Simulation summary

## Ga2O(PO4) (No. 2), at 600 K
r²SCAN results
lattice contribution to the thermal conductivity: 1.8 W m⁻¹ K⁻¹
isotopically pure lattice thermal conductivity: 1.8 W m⁻¹ K⁻¹
κ_lat (grain size 100 nm): 1.7 W m⁻¹ K⁻¹
lattice component of thermal diffusivity: 0.54 mm²/s
constant-volume volumetric heat capacity ρc_v: 3.42 MJ/(m³ K)
heat-capacity-weighted anharmonic phonon linewidth as a percentage of frequency: 7.4

## RhTaO4 (I41md), at 300 K
r²SCAN results
κL,a: 15 W m⁻¹ K⁻¹
κL along b: 15 W m⁻¹ K⁻¹
c-axis lattice thermal conductivity: 16 W m⁻¹ K⁻¹

## low-temperature chromic iodide, at 300 K
r²SCAN+U+rVV10 results
lattice contribution to the thermal conductivity: 2.4 W m⁻¹ K⁻¹
isotopically pure lattice thermal conductivity: 2.4 W m⁻¹ K⁻¹
κ_lat (grain size 100 nm): 1.8 W m⁻¹ K⁻¹
lattice component of thermal diffusivity: 2.1 mm²/s
constant-volume volumetric heat capacity ρc_v: 1.16 MJ/(m³ K)
heat-capacity-weighted anharmonic phonon linewidth as a percentage of frequency: 1.1

## Mg2CoTa2O8 (magnesium cobalt tantalum oxide) (No. 15), at 600 K
r²SCAN+U results
κL,a: 2.5 W m⁻¹ K⁻¹
κL along b: 2.6 W m⁻¹ K⁻¹
c-axis lattice thermal conductivity: 3.3 W m⁻¹ K⁻¹

## SrMn(BO3)2 (No. 148), at 300 K
r²SCAN+U results
κL,a: 11 W m⁻¹ K⁻¹
κL along b: 11 W m⁻¹ K⁻¹
c-axis lattice thermal conductivity: 5.9 W m⁻¹ K⁻¹

## Bi2Mo3O12 (P21/c), at 300 K
r²SCAN results
κL,a: 0.86 W m⁻¹ K⁻¹
κL along b: 0.81 W m⁻¹ K⁻¹
c-axis lattice thermal conductivity: 0.69 W m⁻¹ K⁻¹

## MgNiCo3O8 (magnesium nickel cobalt oxide) (No. 166), at 300 K
r²SCAN+U results
κL,a: 26 W m⁻¹ K⁻¹
κL along b: 26 W m⁻¹ K⁻¹
c-axis lattice thermal conductivity: 10 W m⁻¹ K⁻¹

## AlNbO4 (P2/c), at 600 K
r²SCAN results
lattice contribution to the thermal conductivity: 5.0 W m⁻¹ K⁻¹
isotopically pure lattice thermal conductivity: 5.0 W m⁻¹ K⁻¹
κ_lat (grain size 100 nm): 4.2 W m⁻¹ K⁻¹
lattice component of thermal diffusivity: 1.3 mm²/s
constant-volume volumetric heat capacity ρc_v: 3.73 MJ/(m³ K)
heat-capacity-weighted anharmonic phonon linewidth as a percentage of frequency: 3.7

## SrCa8As6 (strontium calcium arsenide) (No. 148), at 600 K
r²SCAN+rVV10 results
lattice contribution to the thermal conductivity: 1.1 W m⁻¹ K⁻¹
isotopically pure lattice thermal conductivity: 1.1 W m⁻¹ K⁻¹
κ_lat (grain size 100 nm): 0.99 W m⁻¹ K⁻¹
lattice component of thermal diffusivity: 0.80 mm²/s
constant-volume volumetric heat capacity ρc_v: 1.42 MJ/(m³ K)
heat-capacity-weighted anharmonic phonon linewidth as a percentage of frequency: 5.8

## Ca6Te5 (C2/m), at 300 K
r²SCAN+rVV10 results
lattice contribution to the thermal conductivity: 4.5 W m⁻¹ K⁻¹
isotopically pure lattice thermal conductivity: 4.7 W m⁻¹ K⁻¹
κ_lat (grain size 100 nm): 2.7 W m⁻¹ K⁻¹
lattice component of thermal diffusivity: 3.8 mm²/s
constant-volume volumetric heat capacity ρc_v: 1.19 MJ/(m³ K)
heat-capacity-weighted anharmonic phonon linewidth as a percentage of frequency: 1.3

## Li3Fe2(PO4)3 (R-3), at 600 K
r²SCAN+U results
κL,a: 1.9 W m⁻¹ K⁻¹
κL along b: 1.9 W m⁻¹ K⁻¹
c-axis lattice thermal conductivity: 1.8 W m⁻¹ K⁻¹

## SrFe2(P2O7)2 (P-1), at 600 K
r²SCAN+U results
κL,a: 1.7 W m⁻¹ K⁻¹
κL along b: 1.9 W m⁻¹ K⁻¹
c-axis lattice thermal conductivity: 1.4 W m⁻¹ K⁻¹

## GeAsS (Pnna), at 600 K
r²SCAN+rVV10 results
lattice contribution to the thermal conductivity: 2.5 W m⁻¹ K⁻¹
isotopically pure lattice thermal conductivity: 2.5 W m⁻¹ K⁻¹
κ_lat (grain size 100 nm): 1.7 W m⁻¹ K⁻¹
lattice component of thermal diffusivity: 1.5 mm²/s
constant-volume volumetric heat capacity ρc_v: 1.67 MJ/(m³ K)
heat-capacity-weighted anharmonic phonon linewidth as a percentage of frequency: 2.2

## MgTiNi2Sb2 (magnesium titanium nickel antimonide) (No. 122), at 600 K
r²SCAN results
lattice contribution to the thermal conductivity: 5.1 W m⁻¹ K⁻¹
isotopically pure lattice thermal conductivity: 5.2 W m⁻¹ K⁻¹
κ_lat (grain size 100 nm): 3.7 W m⁻¹ K⁻¹
lattice component of thermal diffusivity: 2.2 mm²/s
constant-volume volumetric heat capacity ρc_v: 2.30 MJ/(m³ K)
heat-capacity-weighted anharmonic phonon linewidth as a percentage of frequency: 1.3

## Cs2Pd3Se4 (cesium palladium selenide) (No. 69), at 300 K
r²SCAN+rVV10 results
lattice contribution to the thermal conductivity: 1.9 W m⁻¹ K⁻¹
isotopically pure lattice thermal conductivity: 2.0 W m⁻¹ K⁻¹
κ_lat (grain size 100 nm): 1.6 W m⁻¹ K⁻¹
lattice component of thermal diffusivity: 1.4 mm²/s
constant-volume volumetric heat capacity ρc_v: 1.41 MJ/(m³ K)
heat-capacity-weighted anharmonic phonon linewidth as a percentage of frequency: 1.2

## CrW2Te2Se4 (No. 7), at 600 K
r²SCAN+rVV10 results
remark: metallic, and in good metals electrons carry most of the heat; the lattice part leaves out scattering by electrons, so may be too high
lattice contribution to the thermal conductivity: 10 W m⁻¹ K⁻¹
isotopically pure lattice thermal conductivity: 10 W m⁻¹ K⁻¹
κ_lat (grain size 100 nm): 6.5 W m⁻¹ K⁻¹
lattice component of thermal diffusivity: 5.6 mm²/s
constant-volume volumetric heat capacity ρc_v: 1.83 MJ/(m³ K)
heat-capacity-weighted anharmonic phonon linewidth as a percentage of frequency: 1.3

## CrGeNbO6 (P42nm), at 300 K
r²SCAN+U results
lattice contribution to the thermal conductivity: 14 W m⁻¹ K⁻¹
isotopically pure lattice thermal conductivity: 14 W m⁻¹ K⁻¹
κ_lat (grain size 100 nm): 8.5 W m⁻¹ K⁻¹
lattice component of thermal diffusivity: 4.8 mm²/s
constant-volume volumetric heat capacity ρc_v: 2.87 MJ/(m³ K)
heat-capacity-weighted anharmonic phonon linewidth as a percentage of frequency: 1.4

## ordered CdTe0.2S0.8 (No. 160), at 300 K
r²SCAN+rVV10 results
κL,a: 4.4 W m⁻¹ K⁻¹
κL along b: 4.4 W m⁻¹ K⁻¹
c-axis lattice thermal conductivity: 2.0 W m⁻¹ K⁻¹

## Ce3AgSiS7 (No. 173), at 300 K
r²SCAN results
lattice contribution to the thermal conductivity: 1.9 W m⁻¹ K⁻¹
isotopically pure lattice thermal conductivity: 1.9 W m⁻¹ K⁻¹
κ_lat (grain size 100 nm): 1.4 W m⁻¹ K⁻¹
lattice component of thermal diffusivity: 1.1 mm²/s
constant-volume volumetric heat capacity ρc_v: 1.66 MJ/(m³ K)
heat-capacity-weighted anharmonic phonon linewidth as a percentage of frequency: 2.2

## CoAl3O6 (cobalt aluminum oxide) (No. 146), at 300 K
r²SCAN+U results
lattice contribution to the thermal conductivity: 36 W m⁻¹ K⁻¹
isotopically pure lattice thermal conductivity: 36 W m⁻¹ K⁻¹
κ_lat (grain size 100 nm): 19 W m⁻¹ K⁻¹
lattice component of thermal diffusivity: 12 mm²/s
constant-volume volumetric heat capacity ρc_v: 3.10 MJ/(m³ K)
heat-capacity-weighted anharmonic phonon linewidth as a percentage of frequency: 0.57

## AuAsO3 (No. 12), at 300 K
r²SCAN results
lattice contribution to the thermal conductivity: 18 W m⁻¹ K⁻¹
isotopically pure lattice thermal conductivity: 18 W m⁻¹ K⁻¹
κ_lat (grain size 100 nm): 10 W m⁻¹ K⁻¹
lattice component of thermal diffusivity: 7.5 mm²/s
constant-volume volumetric heat capacity ρc_v: 2.37 MJ/(m³ K)
heat-capacity-weighted anharmonic phonon linewidth as a percentage of frequency: 1.0

## Cu2HfTe2Se (No. 12), at 600 K
r²SCAN results
κL,a: 1.0 W m⁻¹ K⁻¹
κL along b: 1.8 W m⁻¹ K⁻¹
c-axis lattice thermal conductivity: 0.79 W m⁻¹ K⁻¹

## orthorhombic divanadium pentoxide (No. 59), at 600 K
r²SCAN+rVV10 results
κL,a: 5.3 W m⁻¹ K⁻¹
κL along b: 3.4 W m⁻¹ K⁻¹
c-axis lattice thermal conductivity: 2.1 W m⁻¹ K⁻¹

## La4O4Se2S (No. 38), at 300 K
r²SCAN results
κL,a: 4.0 W m⁻¹ K⁻¹
κL along b: 5.6 W m⁻¹ K⁻¹
c-axis lattice thermal conductivity: 2.2 W m⁻¹ K⁻¹